First-principles data

bare Cu(111), reaction Hf(NEtMe)4 → C12H31HfN4* + H* (by C-H scission; Hf(NEtMe)4 = tetrakis(ethylmethylamido)hafnium) at a full inhibitor layer of pyridine (bound by pyridine → C5H4N* + ½ H2; 4.7 per nm²), less one molecule per cell,, 1.48 nm² cell | r2SCAN+rVV10 (remark: not checked against measurements) | apparent activation energy relative to the separated reactants: 0.71 eV | E$_{TS}$ − E$_{IS}$, with the adsorbed state as initial state (IS): 1.85 eV | ΔE$_{TS}$ = E$_{TS}$(with inhibitor) − E$_{TS}$(without inhibitor), best site on each surface: 2.04 eV | reaction energy to the adsorbed products, relative to the separated reactants: 0.08 eV
OH- and NH-terminated β-Si$_{3}$N$_{4}$(0001) (6.0 OH/nm², 6.0 NH/nm²), reaction O-H* + Hf(NMe2)4 → O-Hf(NMe2)3* + HNMe2 (Hf(NMe2)4 = tetrakis(dimethylamido)hafnium) at a full inhibitor layer of bis(dimethylamino)dimethylsilane (bound by SiMe2(NMe2)2 + H* → SiC4H12N* + C2H7N; 2.0 per nm²), less one molecule per cell,, 1.50 nm² of surface per supercell | rev-vdW-DF2//r2SCAN+rVV10 (remark: not checked against measurements; an unconfirmed saddle; the slab has a lower form) | apparent activation energy relative to the separated reactants: -1.01 eV | E$_{TS}$ − E$_{IS}$, with the adsorbed state as initial state (IS): 0.00 eV | ΔE$_{TS}$ = E$_{TS}$(with inhibitor) − E$_{TS}$(without inhibitor), best site on each surface: -0.14 eV
bare W(110) surface, reaction SiH3(NSi2H6) → SiH2(NSi2H6)* + H* at a full inhibitor layer of aniline (bound by aniline → C6H6N* + ½ H2; 2.0 per nm²), less one molecule per cell,, 1.48 nm² of surface per supercell | optB88-vdW//r2SCAN+rVV10 (remark: not checked against measurements) | apparent activation energy relative to the separated reactants: -4.91 eV | E$_{TS}$ − E$_{IS}$, with the adsorbed state as initial state (IS): 0.01 eV | ΔE$_{TS}$ = E$_{TS}$(with inhibitor) − E$_{TS}$(without inhibitor), best site on each surface: 0.45 eV | reaction energy to the adsorbed products, relative to the separated reactants: -5.26 eV
non-crystalline Ta$_{2}$O$_{5}$ with 4.7 surface OH groups per square nanometer, reaction O-H* + HfCp(OMe)3 → O-Hf(C5H5)(OMe)2* + MeOH (HfCp(OMe)3 = (cyclopentadienyl)trimethoxohafnium), 1.27 nm² of surface per supercell | rev-vdW-DF2//r2SCAN+rVV10 (remark: r2SCAN+rVV10 missed its lab check on barriers; one patch of a glass that a learned potential made; the slab has a lower form) | apparent activation energy relative to the separated reactants: -1.44 eV
non-crystalline SiO$_{2}$ with 4.1 surface OH groups per square nanometer, reaction [C6H4N3]* + Hf(NMe2)4 → NMe2* + [C6H4N3]Hf(NMe2)3 (Hf(NMe2)4 = tetrakis(dimethylamido)hafnium) at a full inhibitor layer of benzotriazole (bound by benzotriazole + OH* → C6H4N3* + H2O; 2.1 per nm²), 1.45 nm² of surface per supercell | HSE06-D3(BJ)//r2SCAN+rVV10 (remark: not checked against measurements; an unconfirmed saddle; one patch of a glass that a learned potential made; the slab has a lower form) | apparent activation energy relative to the separated reactants: 0.05 eV | E$_{TS}$ − E$_{IS}$, with the adsorbed state as initial state (IS): 1.00 eV
bare Ru(0001) surface, reaction [C2H3O2]* + HfCpCl3 → Cl* + [C2H3O2]Hf(C5H5)Cl2* (HfCpCl3 = trichloro(cyclopentadienyl)hafnium) at a full inhibitor layer of acetic acid (bound by AcOH → C2H3O2* + ½ H2; 7.6 per nm²), less one molecule per cell,, 1.57 nm² of surface per supercell | rev-vdW-DF2//r2SCAN+rVV10 (remark: not checked against measurements) | apparent activation energy relative to the separated reactants: 0.66 eV | E$_{TS}$ − E$_{IS}$, with the adsorbed state as initial state (IS): 0.99 eV | reaction energy to the adsorbed products, relative to the separated reactants: -0.95 eV
bare Mo(110) surface, reaction [C5H14NSi]* + Hf(NMe2)4 → NMe2* + [C5H14NSi]Hf(NMe2)3* (Hf(NMe2)4 = tetrakis(dimethylamido)hafnium) at a full inhibitor layer of (dimethylamino)trimethylsilane (bound by SiMe3(NMe2) → SiC5H14N* + ½ H2; 2.0 per nm²), 1.54 nm² of surface per supercell | r2SCAN+rVV10 (remark: not checked against measurements) | apparent activation energy relative to the separated reactants: 1.77 eV | E$_{TS}$ − E$_{IS}$, with the adsorbed state as initial state (IS): 2.41 eV | reaction energy to the adsorbed products, relative to the separated reactants: -0.15 eV
non-crystalline HfO$_{2}$ with 6.7 surface OH groups per square nanometer, reaction Ru(tmm)(CO)3 → Ru(tmm)(CO)2* + CO (Ru(tmm)(CO)3 = tricarbonyl(trimethylenemethane)ruthenium) at a full inhibitor layer of butylphosphonic acid (bound by BuPO3H2 + OH* → PC4H10O3* + H2O; 3.3 per nm²), less one molecule per cell,, 1.19 nm² of surface per supercell | r2SCAN+rVV10 (remark: not checked against measurements; an unconfirmed saddle; one patch of a glass that a learned potential made) | apparent activation energy relative to the separated reactants: 1.36 eV | E$_{TS}$ − E$_{IS}$, with the adsorbed state as initial state (IS): 2.13 eV | ΔE$_{TS}$ = E$_{TS}$(with inhibitor) − E$_{TS}$(without inhibitor), best site on each surface: 0.65 eV
TiN (100), bare, reaction [C2H3O2]* + MoOCl4 → Cl* + [C2H3O2]MoOCl3* at a full inhibitor layer of acetic acid (bound by AcOH → C2H3O2* + ½ H2; 5.6 per nm²), 1.78 nm² of surface per supercell | rev-vdW-DF2//r2SCAN+rVV10 (remark: not checked against measurements; an unconfirmed saddle) | apparent activation energy relative to the separated reactants: 0.60 eV
non-crystalline Al$_{2}$O$_{3}$ with 7.2 surface OH groups per square nanometer, reaction MoCl5 → MoCl4* + Cl* at a full inhibitor layer of benzotriazole (bound by benzotriazole + OH* → C6H4N3* + H2O; 3.6 per nm²), less one molecule per cell,, 1.11 nm² of surface per supercell | rev-vdW-DF2//r2SCAN+rVV10 (remark: not checked against measurements; an unconfirmed saddle; one patch of a glass that a learned potential made; the slab has a lower form) | apparent activation energy relative to the separated reactants: -0.34 eV | E$_{TS}$ − E$_{IS}$, with the adsorbed state as initial state (IS): 1.01 eV | ΔE$_{TS}$ = E$_{TS}$(with inhibitor) − E$_{TS}$(without inhibitor), best site on each surface: 1.08 eV
OH-terminated a-WO$_{3}$ (4.1 OH/nm²) as a model for tungsten native oxide, reaction O-H* + Ru(EtCp)2 → O-Ru(EtCp)* + EtCpH (Ru(EtCp)2 = bis(ethylcyclopentadienyl)ruthenium) at a full inhibitor layer of (dimethylamino)trimethylsilane (bound by SiMe3(NMe2) + H* → SiC3H9* + C2H7N; 2.7 per nm²), 1.46 nm² of surface per supercell | r2SCAN+rVV10 (remark: not checked against measurements; a higher saddle may lie on the way; an unconfirmed saddle; one patch of a glass that a learned potential made) | apparent activation energy relative to the separated reactants: 2.75 eV | E$_{TS}$ − E$_{IS}$, with the adsorbed state as initial state (IS): 3.42 eV | ΔE$_{TS}$ = E$_{TS}$(with inhibitor) − E$_{TS}$(without inhibitor), best site on each surface: 2.87 eV
amorphous MoO$_{3}$ with 4.1 OH/nm² (model of the native oxide on Mo), reaction O-H* + Ru(dmpd)2 → O-Ru(dmpd)* + Hdmpd (Ru(dmpd)2 = bis(2,4-dimethylpentadienyl)ruthenium), 1.46 nm² of surface per supercell | r2SCAN+rVV10 (remark: this method missed its lab check on barriers; from a constrained structure, not a true saddle; one patch of a glass that a learned potential made) | apparent activation energy relative to the separated reactants: -0.05 eV
bare Pt(111), reaction Hf(NMe2)4 → C8H23HfN4* + H* (by C-H scission; Hf(NMe2)4 = tetrakis(dimethylamido)hafnium) at a full inhibitor layer of acetylacetone (enol) (bound by Hacac → C5H7O2* + ½ H2; 2.4 per nm²), 1.67 nm² cell | rev-vdW-DF2//r2SCAN+rVV10 (remark: not checked against measurements) | apparent activation energy relative to the separated reactants: -0.07 eV | E$_{TS}$ − E$_{IS}$, with the adsorbed state as initial state (IS): 0.62 eV | ΔE$_{TS}$ = E$_{TS}$(with inhibitor) − E$_{TS}$(without inhibitor), best site on each surface: 2.70 eV | reaction energy to the adsorbed products, relative to the separated reactants: -0.71 eV